Simulation summary

Crystal & System & Functional & Remark & Initial-state Ga 1s core-level shift (CLS) from the mean Ga binding energy in the defect-free film [eV] & ΔEB(Ga 1s, initial state) with respect to the same site in the defect-free cell [eV] \\
\hline
amorphous InGaZnO4 (cooled at 270 K/ps) & Ga atom (bonded to 4 O; 3.98 Å from the defect) at interstitial H (charge -1; as H on metal; nearest metals Ga at 1.7 Å, Zn at 1.8 Å, Zn at 2.6 Å, In at 3.0 Å and Ga at 3.1 Å) & DFT-r2SCAN & not checked against measurements; a learned potential made the glass; usually not the lowest form at this charge; without the cell's charged background, about 0.2 eV higher per unit of positive charge; with the core hole its sign may differ & 0.04 & -0.09 \\